With DFT-HSE06, we obtain for Ba2NiSi3 [Pmm2] a min. optical phonon freq. at Γ (imag. as negative) of 70.77 cm-1.
Calculations on WAl [Pm-3m] with optB88-vdW yield a density of states N(E) averaged over approximately E_F ± 0.4 eV of 1.094 states/eV per atom.
With PET-MAD-S 1.6 (machine-learned potential), we obtain for LaBN2 [R-3m] (remark: without LO-TO splitting) a highest phonon wavenumber at q = 0 (without LO–TO splitting) of 1660 cm-1.
With AFQMC, we obtain for MgCaO2 [R-3m] an atomization energy per atom of 5.271 eV/atom.
Calculations on MgZn2AsClI2 [Pm] with DFT-r2SCAN yield an atomic volume of 30.2 Å^3/atom.
With DFT-PBEsol, we obtain for Rb3TlCl4 [I4/mmm] (biaxially strained by +3% in the (100) plane) a strain energy E_s of 7.675 meV atom⁻¹ and a mean in-plane stress σ_∥ (positive = tensile) of 1.096 GPa.
Calculations on FeCo4Mn [P6/mmm] (-1.2% uniaxial strain along [0001]) with PBEsol+DMFT yield a calculated bandgap of 0.00 eV.
With CHGNet 0.3.0 (machine-learned potential), we obtain for Rb2VCl3F [Immm] (+2.4% uniaxial strain along [001], other dimensions held) (remark: not the ground state; without LO-TO splitting) a highest phonon wavenumber at q = 0 (without LO–TO splitting) of 303 cm-1.
Calculations on KNbTe2 [P6_3/mmc] with PET-OMat-S+D3(BJ) (machine-learned potential) yield an atomic volume of 27.5 Å^3/atom.
With PET-MAD-S 1.6 (machine-learned potential), we obtain for Pd9AlIn2 [Immm] (biaxially strained by +1.6% in the (001) plane) a strain energy E_s of 4.073 meV atom⁻¹ and a mean in-plane stress σ_∥ (positive = tensile) of 2.471 GPa.
Calculations on Pd10ZnCd [C2/m] with DFT-r2SCAN yield a min. optical phonon freq. at Γ (imag. as negative) of 86.05 cm-1.
With DFT-r2SCAN, we obtain for CaPdGa2Si [Imm2] an atomic volume of 18.2 Å^3/atom.
Calculations on GeP [R-3m] with DFT (LDA) yield a density of states N(E) averaged over approximately E_F ± 0.2 eV of 0.076 states/eV per atom.
Calculations on Ca3BSbO3 [P6_3/mmc] with AM05 yield an electron effective mass m* of 0.72 m_e.
Calculations on Pb3Cl3IBr2 [R3] with r²SCAN+rVV10 yield a formation energy of -1.26 eV/atom.
With SOGGA, we obtain for YFe2Ga2C [P4/mmm] (+3% biaxial strain in the (001) plane) a min. optical phonon freq. at Γ (imag. as negative) of 134.2 cm-1.